Computed values

amorphous SiO₂ surface at a coverage of 4.1 OH per nm², C atom (in C16H41HfN4; bonded to 2 H, N and C; C-N 1.45 Å, C-C 1.52 Å; one of 5 alike) of reacted Hf(NEt2)4 (turned into C16H41HfN4 (with H from the slab, on O)), areal coverage of 0.34 per square nanometer; r2SCAN on r2SCAN+rVV10 geometries (remark: one small patch, and a learned potential made the glass; the surface is metastable, as it has a lower form; other products may be lower); Q_Bader of C (ground state) 0.39 e; Bader charge of C with the core hole (hole charge included) -0.71 e; number of electrons gained by the adsorbate on core-hole formation from Bader analysis, which overestimates the charge transfer 0.06; spread of the C 1s initial-state shifts across like atoms (highest minus lowest) 0.34 eV